First-principles data

With HSE06, we obtain for RuYGe3 [No. 107] a D(E) averaged from about 0.2 eV below to about 0.2 eV above EF of 0.295 states/eV per atom, a Voigt–Reuss–Hill shear modulus of 46.59 GPa, a Young's modulus (Voigt–Reuss–Hill average) of 123.1 GPa, a single-crystal elastic constant C11 of 176.3 GPa, a single-crystal elastic constant C12 of 73.20 GPa and a single-crystal elastic constant C13 of 88.20 GPa.

Calculations on AlGa2YN4 [No. 25] (in the unit cell of ScGa2AlN4) with DD-PBE0 yield a calculated Eg (direct) of 3.888 eV.

Calculations on post-perovskite PtCaO3 with PBEsol (remark: without LO-TO splitting) yield a highest-frequency Γ mode without LO–TO splitting of 656 cm^-1.

With r2SCAN+D3(BJ), we obtain for Sn2ZrS4Se2 [No. 8] a shortest Se–neighbor distance in the first coordination shell of 2.650 Å and a first-shell Se bond distance (max.) of 2.805 Å.